Simulation summary

At the r2SCAN+rVV10 level, In4BiAs3 in No. 121 shows a bulk modulus B0 of 53 GPa.
At the DFT-r2SCAN level, YMn2O4 in R3m shows a total magnetic moment per atom of 0.00 Bohr magnetons per atom.
According to DD-RSH-CAM with spin-orbit coupling, SrO2 (strontium peroxide) in No. 87 has a theoretical DD-RSH-CAM minimum direct gap minus fundamental gap of 0.01 eV.
According to DFT-r2SCAN, TlOsO4 in I41/amd has a maximum atomic magnetic moment μ_max of 0.29 μ_B, a magnetization of 0.00 T and a ferromagnetic stabilization energy relative to the lowest competing magnetic order of -3.2 meV per magnetic atom.
According to DFT-r2SCAN, YGa4N5 in Pmn21 has a V/N of 12.1 Å³ per atom.
At the DFT-r2SCAN level, Fe3Al4Si in No. 15 shows a V/N of 13.0 Å³ per atom.
At the r2SCAN+rVV10 level, Ti2CO2 in No. 11 shows a mass per unit volume of 4.43 g/cm^3, an E_compound − E_competing phases of 100 meV atom⁻¹, an E_coh of 7.00 eV per atom and a N(EF) of 0.06 per eV per atom.
At the rVV10 level, P2S5 (phosphorus pentasulfide) in No. 5 shows a theoretical electronic band gap of 1.74 eV.
At the DFT-r2SCAN level, the (102) face of NiTi7N8 in No. 11 shows an E_surf of 1.34 J/m^2.
According to r2SCAN+rVV10, Zn3SnSe5 in No. 20 has an E_f of -0.68 eV per atom.
At the DFT-r2SCAN level, the (113) surface of Co6AlSi in P4/mmm shows an E_surf of 2.38 J/m^2.
According to DFT-r2SCAN, Ta4N5 in No. 87 has a modulus of rigidity (G) of 183 GPa and a Young's modulus of elasticity of 460 GPa.
According to r2SCAN+U, FeSbO4 in P21/c has a V/N of 11.1 Å³ per atom.
At the DFT-r2SCAN level, YNbCo in P4/nmm shows an E_f of -0.03 eV per atom.
At the DFT-r2SCAN level, NaLaRu4As4 in No. 99 shows a modulus of rigidity (G) of 24 GPa and a Young's modulus of elasticity of 68 GPa.
According to DFT-PBEsol, the (210) surface of MnFe in Pnma (no spin) has an E_surf of 3.70 J/m^2.